{"formula": "WRu2Ni", "sg": "P4/mmm, #123", "case": "+2% uniaxial strain along [001]", "xc": "HSE06 hybrid DFT", "remark": "doubtful: differences from other cells or methods may come from unequal k-meshes, smearings or other settings", "lowest optical phonon at the zone centre (negative if imaginary) [cm⁻¹]": 96.54}
{"formula": "Tl2PdHgI6", "sg": "C2/m, #12", "xc": "DFT (PBEsol)", "lowest optical phonon at the zone centre (negative if imaginary) [cm⁻¹]": 13.96}